Calculated properties

Compound  Symmetry  experiment  Method  Formation enthalpy [eV per atom]
CsGaTe₂  C2/c, No. 15  -  r2SCAN+rVV10  -0.86
Zr₇MnCo₁₂ZnInSn₆  F4̄3m, No. 216  -  r2SCAN meta-GGA  -0.32
GdB3O6  Cc  -  r2SCAN meta-GGA  -2.84
K4ZnMnV4O14  C2/m  -  r2SCAN+U  -2.30
MnRhTe  F4̄3m, No. 216  -  r2SCAN meta-GGA  -0.45
Zn₄P₆N₁₂S  I4̄3m, No. 217  -  r2SCAN meta-GGA  -0.69
Mg₃VS₄  P4/mmm, No. 123  -  r2SCAN+rVV10  -1.57
MgTiN₂  Pnma, No. 62  -  HSE06 hybrid DFT  -1.41
Gd2Si3O9  P63/mcm  -  r2SCAN meta-GGA  -3.31
TeO₂ (tellurium dioxide)  I4₁/amd, No. 141  TeO2 (P41212): formation enthalpy = -77.3 kcal/mol (298 K)  HSE06 hybrid DFT  -0.53
W₃B₂C₂  P6₃/mmc, No. 194  -  r2SCAN meta-GGA  -0.26
MgGaGeAs3  Cc  -  r2SCAN+rVV10  -0.36
AcGaN₂  P2₁2₁2₁, No. 19  -  r2SCAN meta-GGA  -0.88
GaGe₂Bi  I4̄2d, No. 122  -  r2SCAN+rVV10  0.11
Al₂BiAs  I4̄2d, No. 122  -  HSE06+D3  -0.21
Si₅C₆  R3̄c, No. 167  -  HSE06 hybrid DFT  0.18
O3-NaScO2  R-3m  -  r2SCAN meta-GGA  -3.13
Be2Si3C4  P-4m2  -  r2SCAN meta-GGA  -0.16
ZrSnTe₃  Fddd, No. 70  -  r2SCAN meta-GGA  -0.71
Li2NiSi  F-43m  -  DFT (PBEsol)  -0.38
HgCl₂ (mercury(II) chloride)  P6₃/mmc, No. 194  HgCl2 (Pnma): formation enthalpy = -223.4 kJ/mol (298 K)  HSE06+D3  -0.57
Ti₂TeO₆  C2, No. 5  -  r2SCAN+rVV10  -2.59
Na₄SnGeBr₂Cl₆  Cm, No. 8  -  r2SCAN+rVV10  -1.57
MgGe₃Te₄  R3m, No. 160  -  r2SCAN+rVV10  -0.28